| formula | system | method | remark | result |
|---|---|---|---|---|
| silanol-terminated α-quartz SiO2(0001) slab (geminal SiOH: 9.7 nm⁻²) | surface O atom (bonded to 2 Si; 2.3 Å below the surface's top heavy atom; one of 7 alike) | HSE06 ΔSCF on r2SCAN+rVV10 geometries | its lab check passed, but had no case like this | O 1s core ionization energy (vacuum-level reference, calibrated using one measured peak) 538.10 eV; ΔBE(O 1s) vs. the substrate peak 0.12 eV |
| hydroxylated α-Al2O3(0001), with 15.3 bridging OH per nm² | surface O atom (bonded to H and 2 Al, and to Zn of the adsorbate; donating 2 H bonds to O; level with the adsorbate-free surface's top heavy atom) beside intact adsorbed ZnEt2, coverage 0.73 per nm² | PBEsol ΔSCF on r2SCAN+rVV10 geometries | its lab check passed, but had no case like this | O 1s core-level binding energy (CLBE, from the surface's pre-adsorption vacuum level, aligned to one measured peak) 535.76 eV; ΔBE(O 1s) vs. the substrate peak 1.42 eV |
| (-111)-oriented monoclinic HfO2 after surface hydroxylation (2.3 × 10¹⁴ terminal and 2.3 × 10¹⁴ bridging OH groups/cm²) | surface O atom (bonded to H and Hf, and to W of the adsorbate; donating an H bond to O; 0.1 Å above the adsorbate-free surface's top heavy atom) beside intact adsorbed WF6, coverage 0.76 per nm² | r2SCAN ΔSCF on r2SCAN+rVV10 geometries | its lab check passed, but had no case like this | O 1s core-level binding energy (CLBE, from the surface's pre-adsorption vacuum level, aligned to one measured peak) 537.21 eV; ΔBE(O 1s) vs. the substrate peak 2.01 eV; O 1s core-level shift excluding final-state screening, relative to the same line of the substrate 1.27 eV; O 1s final-state shift vs. the substrate line 0.74 eV |
| Ir(111)-(2×2) with 0.25 ML of O in fcc sites | surface O atom (bonded to Ir, and to C of the adsorbate; 0.9 Å above the adsorbate-free surface's top heavy atom) beside reacted HCHO (split into CHO (on Ir and O) and H (on Ir)), coverage 0.98 per nm² | r2SCAN ΔSCF on r2SCAN+rVV10 geometries | other products may be lower | oxygen 1s electron binding energy below the Fermi level after calibration against a single experimental peak 531.36 eV |